Computed values

With r²SCAN+rVV10, we obtain for the band of the bend of SiH bonded to Ge (mixed with the bend of H bonded to two Si; one mode per cell) at the reacting site after the step SiH2Cl* → SiH* + HCl(g) (at two bonded surface atoms (Ge-SiH2Cl and Ge-H)) on otherwise H-covered Si(110) (1.3 nm² cell) (remark: the product may have lower forms) a harmonic normal-mode frequency of 626 1/cm and a harmonic frequency with H replaced by D of 449 1/cm.
Calculations on a H–C defect pair (H_i–C_Ge) in diamond-cubic Ge (at the measured lattice, charge -1, C3v symmetry, local vibrational mode: the 2nd highest of 4, a bend or wag of H across its bond to C, 2-fold degenerate) with DFT (PBEsol) yield a harmonic mode frequency ω (64-site supercell, Brillouin zone sampled at one point) of 1001 1/cm.
Calculations on gaseous CHClI⁺ (singlet, cation of: chloroiodomethyl radical) with ωB97X-D3(BJ) yield a harmonic vibrational frequency of mode 1 of 6 (ascending order) of 248 1/cm, a harmonic vibrational frequency of mode 2 of 6 (ascending order) of 675 1/cm, a harmonic vibrational frequency of mode 3 of 6 (ascending order) of 837 1/cm, a harmonic vibrational frequency of mode 4 of 6 (ascending order) of 1021 1/cm, a harmonic vibrational frequency of mode 5 of 6 (ascending order) of 1294 1/cm and a harmonic vibrational frequency of mode 6 of 6 (ascending order) of 3182 1/cm.
With r²SCAN+rVV10, we obtain for the band of the in-plane vibration of H bonded to three Ru (2 modes per cell) at the reacting site before the step F* + H* → HF (earlier: HF dissociates at a bond to H) on bare Ru(0001) (1.0 nm² cell) (remark: such values missed their lab check in r2SCAN+rVV10) a harmonic band position averaged over modes with intensities as weights of 804 1/cm and a harmonic frequency with H replaced by D of 569 1/cm.
With rev-vdW-DF2, we obtain for the band of the antisymmetric deformation of CH3 bonded to Si (6 modes per cell) at the reacting site after the step O-H* + SiMe3(NMe2) → O-SiMe3* + HNMe2 on hydroxylated (111) facet of bixbyite-structured In2O3 with 3.4 bridged OH groups/nm² (1.8 nm² cell) (remark: such values missed their lab check in r2SCAN+rVV10; the product may have lower forms) a harmonic band position averaged over modes with intensities as weights of 1410 1/cm.
With ωB97X-D3(BJ), we obtain for gaseous BH2I⁺ (doublet, cation of: iodoborane) a harmonic vibrational frequency of mode 1 of 6 (ascending order) of 498 1/cm, a harmonic vibrational frequency of mode 2 of 6 (ascending order) of 547 1/cm, a harmonic vibrational frequency of mode 3 of 6 (ascending order) of 882 1/cm, a harmonic vibrational frequency of mode 4 of 6 (ascending order) of 1072 1/cm, a harmonic vibrational frequency of mode 5 of 6 (ascending order) of 2638 1/cm and a harmonic vibrational frequency of mode 6 of 6 (ascending order) of 2795 1/cm.
With r2SCAN meta-GGA, we obtain for Hf on Si's site next to interstitial H in α-quartz SiO2 in P3221 (charge -1, C1 symmetry, local vibrational mode: the 4th highest of 4, mostly of atoms other than the defect's H, in a phonon gap) (remark: its lab check passed, but had no case like this) a mode frequency (harmonic) of 913 1/cm.
Calculations on gaseous SnOCl (name: chlorooxotin) with ωB97X-D3(BJ) yield a harmonic vibrational frequency of mode 1 of 3 (ascending order) of 132 1/cm, a harmonic vibrational frequency of mode 2 of 3 (ascending order) of 367 1/cm and a harmonic vibrational frequency of mode 3 of 3 (ascending order) of 580 1/cm.